Computed values

r2SCAN ΔSCF on r2SCAN+rVV10 geometries gives an F atom (bonded to Si of the surface; F-surface Si 1.64 Å) of reacted F2 (split into 2 × F (on Si)) on Cl/Si(111) (1 ML, one Cl on each top Si) (coverage 0.87 per nm²) (remark: not checked against measurements; other products may be lower) a F 1s BE shift (reference: F attached to F in F$_{2}$ vapor) of -5.15 eV, an initial-state F 1s CLS vs F bonded to F in F$_{2}$(g) of -1.47 eV and a F 1s final-state shift with respect to F bound to F in gas-phase F$_{2}$ of -3.68 eV.

PBEsol ΔSCF on r2SCAN+rVV10 geometries predicts that an F atom (bonded to Si and Ge of the surface) of reacted XeF2 (split into Xe (with no bond to the surface), F (on Ge and Si) and F (on Si)) on Si$_{0.5}$Ge$_{0.5}$(100)-2×1 with 1 ML of Cl (one on every dimer atom) (coverage 0.82 per nm²) (remark: not checked against measurements; one random arrangement of the alloy; other products may be lower) has a F 1s core-electron binding energy shift (ΔCEBE) relative to F bound to Xe in an isolated XeF$_{2}$ molecule of 0.27 eV.

PBEsol ΔSCF on r2SCAN geometries gives F on O's site next to Zr on Y's site in cubic Y2O3 (Ia-3) (charge -2, on the Y site with 6 O at 2.25 to 2.33 Å, atom: F with 4 Y at 2.30 to 2.41 Å and 5 O at 2.57 to 2.71 Å, part of the defect) (remark: such values missed their lab check, which had only other elements; the ground state's spin is unsure) a F 1s core-level shift with respect to F_O in the +1 charge state of -1.89 eV.

all-electron r2SCAN ΔSCF on r2SCAN+rVV10 geometries predicts that an F atom (bonded to Al) of gaseous fluorodimethylaluminium (AlMe2F) (isolated molecule) (remark: its lab check passed, but lacked some of these elements) has a F 1s core-electron binding energy shift (ΔCEBE) relative to F bound to H in an isolated HF molecule of -2.93 eV.

PBEsol ΔSCF on r2SCAN+rVV10 geometries gives an F atom (in F3S; bonded to S, and to Zr of the surface; F-S 1.81 Å, F-surface Zr 2.29 Å) of reacted SF4 (split into F3S (on O and Zr) and F (on Zr)) on bare m-ZrO$_{2}$($\bar{1}$11) surface (coverage 0.75 per nm²) (remark: not checked against measurements; other products may be lower) a ΔBE F 1s vs. gaseous SF$_{4}$ reference averaged over 4 F atoms bonded to S of -3.02 eV.

HSE06 ΔSCF on r2SCAN+rVV10 geometries predicts that an F atom (bonded to Cl; accepting an H bond from O) of intact adsorbed ClF3 on hydroxylated (0001) surface of wurtzite ZnO with 5.6 bridging OH groups per nm² (coverage 0.92 per nm²) (remark: not checked against measurements; the slab has an unscreened polarization field; partly dissociated, with a bond stretched by over 18%; at best metastable, as a reacted form is lower; a bond of the surface opens; less sure, as electrons probably drifted into a level that the hole pulls down) has a F 1s core-level binding energy shift ΔE$_{B}$ referenced to F in the 1.61 Å F–Cl bond of the free ClF$_{3}$ molecule of -8.42 eV.

HSE06 ΔSCF on r2SCAN+rVV10 geometries predicts that an F atom (bonded to Hf of the surface; accepting an H bond from N; one of 2 alike) of reacted XeF2 (split into Xe (with no bond to the surface) and 2 × F (on Hf)) on aminated (001) surface of monoclinic HfO$_{2}$ with 3.8 bridging NH$_{2}$ and 3.8 bridging OH groups per nm² (coverage 0.95 per nm²) (remark: not checked against measurements; the surface is metastable, as it has a lower form; other products may be lower) has a F 1s core-electron binding energy shift (ΔCEBE) relative to F bound to Xe in an isolated XeF$_{2}$ molecule of -3.56 eV.

r2SCAN ΔSCF gives the F–Si complex (F$_{O}$–Si$_{Hf}$) in HfSiO$_{4}$ (hafnium orthosilicate) (I4$_{1}$/amd) (charge +1, atom: F with 1 Si at 1.65 Å and 1 Hf at 2.44 Å, part of the defect) (remark: such values missed their lab check, which had only other elements) a F 1s core-level shift with respect to F_O in the +1 charge state of -0.90 eV, an initial-state F 1s binding-energy shift with respect to the F_O defect with charge +1 of -0.92 eV and a final-state relaxation contribution to the F 1s BE shift (reference: F on the O sublattice at charge +1) of 0.02 eV.